Crystal & System & Theory & Remark & Initial-state chemical shift of the O 1s binding energy from its mean in the defect-free film [eV] & Change in the atom's initial-state O 1s binding energy on introducing the defect [eV] \\
\hline
a-In–Ga–Zn–O with cation ratio In:Ga:Zn = 3:2:1 & O atom (bonded to 1 In and 2 Ga; 3.01 Å from the defect) at an O vacancy (charge 0; the missing O was bonded to 1 In, 2 Ga and 1 Zn; nearest metals In at 1.6 Å, Ga at 1.6 Å, Ga at 2.7 Å, Zn at 3.1 Å and Ga at 3.2 Å) & r²SCAN & not checked against measurements; a learned potential made the glass; the structure isn't a minimum in HSE06; with the core hole its sign may differ & 0.28 & -0.02 \\
amorphous oxide of In and Zn in the atomic ratio 1:5 & O atom (bonded to 2 In and 2 Zn; 3.82 Å from the defect) at an O vacancy with one H 4.0 Å away (charge -1; as H on metal; the missing O was bonded to 4 Zn; the metals nearest to the vacant site are In at 1.9 Å, Zn at 2.0 Å, Zn at 2.0 Å, Zn at 2.0 Å and In at 3.2 Å) & r²SCAN & not checked against measurements; a learned potential made the glass; it may ionize in a larger cell; metals trap two of the electrons, and in HSE06 such forms are almost never as stable as charge +1; without the cell's charged background, about 0.2 eV higher per unit of positive charge; with the core hole its sign may differ & -0.40 & -0.34 \\
amorphous oxide of In and Ga in the atomic ratio 1:2 & O atom (bonded to 2 In and 1 Ga; 3.51 Å from the defect) at an O vacancy holding two H (charge +2; as one H on metal and a hydroxyl; the missing O was bonded to 2 In and 1 Ga; nearest metals Ga at 1.9 Å, In at 2.3 Å, In at 2.4 Å, In at 3.4 Å and Ga at 3.5 Å) & r²SCAN & not checked against measurements; a learned potential made the glass; includes a lasting rearrangement of the glass; without the cell's charged background, about 0.2 eV higher per unit of positive charge; with the core hole its sign may differ & 0.43 & 0.16 \\
amorphous oxide of Ga and Zn in the atomic ratio 2:1 & O atom (bonded to 2 Ga and 1 Zn; 2.77 Å from the defect) at interstitial H (charge +1; as a hydroxyl; nearest metals Zn at 2.3 Å, Ga at 2.4 Å, Ga at 2.9 Å, Zn at 3.0 Å and Ga at 3.1 Å) & r²SCAN & not checked against measurements; a learned potential made the glass; includes a lasting rearrangement of the glass; without the cell's charged background, about 0.2 eV higher per unit of positive charge; with the core hole its sign may differ & -0.10 & -0.14 \\
a-In–Ga–Zn–O with cation ratio In:Ga:Zn = 2:1:2 & O atom (bonded to 2 In and 2 Zn; 3.80 Å from the defect) at an O vacancy (charge 0; the missing O was bonded to 1 Ga and 3 Zn; nearest metals Zn at 1.2 Å, Ga at 1.9 Å, Zn at 2.3 Å, Zn at 2.6 Å and Zn at 3.6 Å) & r²SCAN & not checked against measurements; a learned potential made the glass; with the core hole its sign may differ & -0.17 & 0.21 \\
amorphous oxide of In and Ga in the atomic ratio 1:5 & O atom (bonded to 3 Ga; 3.60 Å from the defect) at an O vacancy holding one H (charge +1; as H on metal; the missing O was bonded to 1 In and 2 Ga; nearest metals Ga at 1.7 Å, Ga at 1.8 Å, In at 2.6 Å, Ga at 3.3 Å and In at 3.7 Å) & r²SCAN & not checked against measurements; a learned potential made the glass; without the cell's charged background, about 0.2 eV higher per unit of positive charge; with the core hole its sign may differ & -0.10 & 0.03 \\
a-InGaZnO4 cooled at a rate of 3 × 10¹² K/s & O atom (bonded to 1 In, 1 Ga and 1 Zn; 2.64 Å from the defect) at interstitial H (charge -1; as a hydroxyl; nearest metals Zn at 2.5 Å, In at 2.5 Å, Zn at 2.5 Å, In at 2.6 Å and Zn at 2.6 Å) & r²SCAN & not checked against measurements; a learned potential made the glass; it may ionize in a larger cell; metals trap two of the electrons, and in HSE06 such forms are almost never as stable as charge +1; includes a lasting rearrangement of the glass; without the cell's charged background, about 0.2 eV higher per unit of positive charge; with the core hole its sign may differ & -0.21 & -0.40 \\
amorphous oxide of In and Zn in the atomic ratio 1:3 & O atom (bonded to 4 Zn; 2.88 Å from the defect) at interstitial H (charge +1; as a hydroxyl; nearest metals Zn at 2.4 Å, Zn at 2.4 Å, Zn at 2.6 Å, In at 2.6 Å and In at 2.9 Å) & r²SCAN & not checked against measurements; a learned potential made the glass; without the cell's charged background, about 0.2 eV higher per unit of positive charge; with the core hole its sign may differ & -0.03 & 0.14 \\